Simulation summary

Formula; System; Functional; Remark; Leaving-group distance d(B–O_lg) at the attacked B [angstrom]; Separation between the B under attack and the incoming molecule's O [angstrom]; d(O_molecule–H_transferred) [angstrom]; d(O_leaving–H_transferred) [angstrom]
B- and P-doped silica glass with B:P:Si = 3:2:14 (simulated as Si28B6P4O75); reaction B-O + CH3OH → B-OCH3 + H-O of one molecule with one B-O bond, molecule still unreacted next to one typical bond of 1.36 Å, first shell of 3 O around the attacked B and 1 B + 1 Si around the departing O, whose bond angle is 139°; r²SCAN+rVV10; "the glass is a bond-switching model; other bonds change too"; 1.35; 4.68; 0.98; 5.37